DFT results

PET-MAD-S 1.6 (machine-learned potential) gives an ultrathin sheet of Sn3PbS2Se2 a ΔE_mix vs. isostructural 2D Sn2SSe and 2D Pb2SSe of 4.026 meV/atom.

WC predicts that an ultrathin sheet of SnPbSSe (remark: doubtful: it includes the strain energy of another functional's geometry) has a ΔE_mix vs. isostructural 2D Sn2SSe and 2D Pb2SSe of -0.601 meV/atom.